DFT results

The reaction C11H19O2* + H2O → Hthd + OH* at a full inhibitor layer of 2,2,6,6-tetramethyl-3,5-heptanedione (enol) (bound by Hthd + OH* → C11H19O2* + H2O; 1.7 per nm²) on a-HfO2 with an OH site density of 6.7 sites/nm² (1.19 nm² cell) was studied in ωB97M-V//r2SCAN+rVV10 (remark: r2SCAN+rVV10 missed its lab check on layers' densities and losses; one patch of a glass that a learned potential made), where its E(adsorbed products) − E(separated reactants) equals 0.66 eV, its E(separated products) − E(separated reactants) equals 1.37 eV and its desorption energy of the gaseous by-product equals 0.71 eV.